DFT results

Crystal	System	Functional	Remark	Result
bare Ru(0001) slab	reaction [C4H9S]* + TiI4 → I* + [C4H9S]TiI3 at a full inhibitor layer of butanethiol (bound by BuSH → C4H9S* + ½ H2; 5.7 per nm²), surface cell area 1.57 nm², p = 10 Pa	transition-state theory on rev-vdW-DF2//r2SCAN+rVV10	not checked against measurements; a higher saddle may lie on the way; an inhibitor lifts off the surface, over an unknown barrier; from a constrained structure, not a true saddle; includes a rearrangement of the surface; the top may be a constrained point on the way into the layer; with estimated vibrations	kB T² d ln k/dT for the reaction from the adsorbed state at 400 °C 2.74 eV; log k (base 10, k in s⁻¹) for the surface reaction from the adsorbed state at 400 °C -8.2; log10 of the reverse rate constant in s⁻¹ at 400 °C 2.2; log10 of the reaction probability per impingement at T = 400 °C -21.5
amorphous SiO2 with 4.1 OH per nm², carrying the product of O-H* + Mo(PhEt)2 → O-Mo(PhEt)(PhEt·H)*	reaction Mo(PhEt)(PhEt·H)* + H2 → MoH(PhEt)(PhEt·H)* + H* (with that H on an atom that held the fragment, and then MoC16H22 leaves to the gas), 1.45 nm² cell, gas at 10 Pa	transition-state theory on ωB97M-V//r2SCAN+rVV10	not checked against measurements; a lower path may exist; an approximate top, which may be no true saddle; one patch of a glass that a learned potential made; the precursor's own reaction is doubtful; the saddle covers only part of the step; the slab has a lower form	kB T² d ln k/dT for the reaction from the adsorbed state at 250 °C 1.01 eV; log k (base 10, k in s⁻¹) for the surface reaction from the adsorbed state at 250 °C 1.4; log10 of the reverse rate constant in s⁻¹ at 250 °C 4.6; log10 of the reaction probability per impingement at T = 250 °C -11.4
TiN (100), bare	reaction C8H11O2Si* + H2 → C8H12O2Si + H* at a full inhibitor layer of trimethoxy(phenyl)silane (bound by SiPh(OMe)3 → SiC8H11O2* + CH3O*; 1.1 per nm²), surface cell area 1.78 nm², p = 10 Pa	transition-state theory on r2SCAN+rVV10	this method missed its lab check on layers' densities and losses; its electronic state is in doubt; other bonds change too	log10 k_des (k_des in s⁻¹) for the gaseous product at 250 °C 11.5; log10 of the reaction probability per impingement at T = 250 °C -24.1
amorphous Si3N4 with 4.3 NH2 and 4.3 NH per nm²	reaction N-H* + MoCp2H2 → N-MoH(C5H5)2* + H2 (MoCp2H2 = bis(cyclopentadienyl)dihydridomolybdenum) at a full inhibitor layer of acetic acid (bound by AcOH + NH2* → C2H3O2* + NH3; 4.3 per nm²), 1.16 nm² cell	r2SCAN+rVV10	not checked against measurements; a spectator ligand has slipped on or left its metal; an unconfirmed saddle; its edge-sharing tetrahedra may be unusually reactive; one patch of a glass that a learned potential made; the slab has a lower form	transition-state energy referenced to the reactants at infinite separation 2.37 eV; barrier height measured from the adsorbed state 3.20 eV; inhibitor-induced shift in transition-state energy (inhibited minus uninhibited surface, each at its best site) 0.55 eV
bare W(110)	reaction MoCp2H2 → C10H11Mo* + H* (by C-H scission; MoCp2H2 = bis(cyclopentadienyl)dihydridomolybdenum) at a full inhibitor layer of acetylacetone (enol) (bound by Hacac → C5H7O2* + ½ H2; 2.7 per nm²), 1.48 nm² cell, gas at 10 Pa	transition-state theory on optB88-vdW//r2SCAN+rVV10	not checked against measurements; the inhibitors move aside, over an unknown barrier; with estimated vibrations	log k (base 10, k in s⁻¹) for the surface reaction from the adsorbed state at 250 °C -12.9; log10 of the reverse rate constant in s⁻¹ at 250 °C 7.1; log10 of the reaction probability per impingement at T = 250 °C -24.5
bare Cu(111) slab	reaction Ru(dmpd)2 → Ru(dmpd)* + dmpd* (Ru(dmpd)2 = bis(2,4-dimethylpentadienyl)ruthenium), A = 1.48 nm² per cell	optB88-vdW//r2SCAN+rVV10	not checked against measurements	E(adsorbed products) − E(separated reactants) -0.82 eV
bare amorphous HfO2	reaction [C6H7N]* + HfCl4 → [C6H7N]·HfCl4* at a full inhibitor layer of aniline (bound by aniline → C6H6N* + H*; 1.7 per nm²), 1.19 nm² cell, gas at 10 Pa	transition-state theory on r2SCAN+rVV10	not checked against measurements; an unconfirmed saddle; one patch of a glass that a learned potential made; the product can fall back, so it assumes a further step that takes 1 s; with estimated vibrations	log10 of the net rate per site in s⁻¹ at 150 °C, ignoring competing reactions -7.6; log10 of the net rate per site in s⁻¹ at 250 °C, ignoring competing reactions -6.1; log10 of the net rate per site in s⁻¹ at 350 °C, ignoring competing reactions -5.1
a-Al2O3 slab with 7.2 surface OH per nm²	reaction O-H* + Ru(dmpd)2 → O-Ru(dmpd)* + Hdmpd (Ru(dmpd)2 = bis(2,4-dimethylpentadienyl)ruthenium), A = 2.22 nm² per cell	HSE06-D3(BJ)//r2SCAN+rVV10	not checked against measurements; one patch of a glass that a learned potential made; the slab has a lower form	E(adsorbed products) − E(separated reactants) -0.31 eV; reaction energy from the separated reactants to the separated products 0.32 eV; desorption energy of the gaseous by-product 0.63 eV
a-WO3 with 4.1 OH/nm² (W native oxide model)	reaction Mo(PhEt)2 → Mo(PhEt)* + PhEt (Mo(PhEt)2 = bis(ethylbenzene)molybdenum), A = 1.46 nm² per cell	rev-vdW-DF2//r2SCAN+rVV10	r2SCAN+rVV10 missed its lab check on barriers; a lower path may exist; from a constrained structure, not a true saddle; its electronic state is in doubt; one patch of a glass that a learned potential made	transition-state energy referenced to the reactants at infinite separation -0.46 eV
bare cubic TaN(100), distorted	reaction MoCl5 → MoCl4* + Cl* at a full inhibitor layer of butylphosphonic acid (bound by BuPO3H2 → PC4H10O3* + ½ H2; 5.2 per nm²), less one molecule per cell,, 1.54 nm² cell, gas at 10 Pa	transition-state theory on rev-vdW-DF2//r2SCAN+rVV10	not checked against measurements; each molecule is taken to wait as the bound ion; from a constrained structure, not a true saddle; the ideal slab's distortion is peculiar to this cell; the reference layer relaxed to a lower form; the top may be a constrained point on the way into the layer; with estimated vibrations	log10 of the reverse rate constant in s⁻¹ at 400 °C 3.9